Q: What does r²SCAN+rVV10 give for PbCu$_2$SiS$_4$ (space group Ama2)?
A: The ΔE$_f$ is -0.58 eV/atom.

Q: What does r²SCAN give for europium(II) oxide (space group Fm$\bar{3}$m)?
A: The ΔE$_f$ is -3.03 eV/atom.
In the lab, it shows a formation enthalpy of -592 kJ/mol (298 K).

Task: estimate the r²SCAN+rVV10 result for Li$_3$AlSe$_3$ (space group P1).
Answer: ΔE$_f$ -1.28 eV/atom

Q: What does r²SCAN give for Mg2Ni5B2 (space group R-3m)?
A: The ΔE$_f$ is -0.29 eV/atom.

Task: estimate the r²SCAN result for SmPdAl (space group P-62m).
Answer: ΔE$_f$ -0.87 eV/atom

Q: What does r²SCAN give for Cu$_2$CdO$_4$ (space group Fddd)?
A: The ΔE$_f$ is -0.77 eV/atom.

Q: What does r²SCAN+rVV10 give for K$_3$BiAs$_6$Se$_{12}$ (space group P$\bar{3}$)?
A: The ΔE$_f$ is -0.50 eV/atom.

Q: What does r²SCAN give for KGaH$_2$ (space group Pnma)?
A: The ΔE$_f$ is -0.31 eV/atom.

Q: What does r²SCAN+rVV10 give for AgTaTe3 (space group Cmcm)?
A: The ΔE$_f$ is -0.25 eV/atom.

Q: What does r²SCAN give for marcasite-type ruthenium diarsenide?
A: The ΔE$_f$ is -0.45 eV/atom.

Task: estimate the r²SCAN result for SmPdCu$_4$ (space group R3m).
Answer: ΔE$_f$ -0.29 eV/atom

Task: estimate the r²SCAN result for Sc6Pt2Be (space group P-62m).
Answer: ΔE$_f$ -0.62 eV/atom

Task: estimate the r²SCAN result for K4SiO4 (space group P-421c).
Answer: ΔE$_f$ -2.16 eV/atom

Task: estimate the r²SCAN result for MgZr4C2N3 (space group P3m1).
Answer: ΔE$_f$ -1.42 eV/atom

Task: estimate the r²SCAN result for Zr$_3$Si$_4$Te$_2$ (space group I4/mmm).
Answer: ΔE$_f$ -0.74 eV/atom

Task: estimate the HSE06+D3 result for Pb$_3$Br$_2$F$_4$ (space group P$\bar{3}$m1).
Answer: ΔE$_f$ -1.88 eV/atom